Mg₂Ni₃Ir (No. 194) | r2SCAN meta-GGA | ⟨q_Bader⟩(Mg) 1.61 e | ⟨q_Bader⟩(Ni) -0.52 e | ⟨q_Bader⟩(Ir) -1.67 e
Mg2Zn2Ga (Immm) | r2SCAN meta-GGA | ⟨q_Bader⟩(Mg) 1.51 e | ⟨q_Bader⟩(Zn) -1.07 e | ⟨q_Bader⟩(Ga) -0.90 e
CaMg₃Pd₂ (No. 191) | r2SCAN meta-GGA | ⟨q_Bader⟩(Ca) 1.36 e | ⟨q_Bader⟩(Mg) 1.32 e | ⟨q_Bader⟩(Pd) -2.66 e
Ta₂NbW (No. 123) | r2SCAN meta-GGA | ⟨q_Bader⟩(Ta) 0.34 e | ⟨q_Bader⟩(Nb) 0.24 e | ⟨q_Bader⟩(W) -0.92 e
CuCrHfS4 (Imma) | r2SCAN meta-GGA | ⟨q_Bader⟩(Cu) 0.61 e | ⟨q_Bader⟩(Cr) 1.40 e | ⟨q_Bader⟩(Hf) 2.24 e | ⟨q_Bader⟩(S) -1.06 e
Mg2IrGe (P63/mmc) | r2SCAN meta-GGA | ⟨q_Bader⟩(Mg) 1.56 e | ⟨q_Bader⟩(Ir) -2.88 e | ⟨q_Bader⟩(Ge) -0.24 e
ScPtAlSi (No. 36) | r2SCAN meta-GGA | ⟨q_Bader⟩(Sc) 1.56 e | ⟨q_Bader⟩(Pt) -2.78 e | ⟨q_Bader⟩(Al) 1.71 e | ⟨q_Bader⟩(Si) -0.50 e
TlBaZnBr5 (C2/c) | r2SCAN+rVV10 | ⟨q_Bader⟩(Tl) 0.73 e | ⟨q_Bader⟩(Ba) 1.57 e | ⟨q_Bader⟩(Zn) 1.04 e | ⟨q_Bader⟩(Br) -0.67 e
ZnSO4 (F-43m) | r2SCAN meta-GGA | ⟨q_Bader⟩(Zn) 1.54 e | ⟨q_Bader⟩(S) 4.20 e | ⟨q_Bader⟩(O) -1.43 e
Sc₂Rh₅SnB₂ (No. 127) | r2SCAN meta-GGA | ⟨q_Bader⟩(Sc) 1.67 e | ⟨q_Bader⟩(Rh) -0.71 e | ⟨q_Bader⟩(Sn) 0.49 e | ⟨q_Bader⟩(B) -0.14 e
Tl₄SeClF (No. 11) | r2SCAN+rVV10 | ⟨q_Bader⟩(Tl) 0.62 e | ⟨q_Bader⟩(Se) -0.93 e | ⟨q_Bader⟩(Cl) -0.75 e | ⟨q_Bader⟩(F) -0.79 e
BaPdPtSn (No. 160) | r2SCAN meta-GGA | ⟨q_Bader⟩(Ba) 1.33 e | ⟨q_Bader⟩(Pd) -0.61 e | ⟨q_Bader⟩(Pt) -1.09 e | ⟨q_Bader⟩(Sn) 0.37 e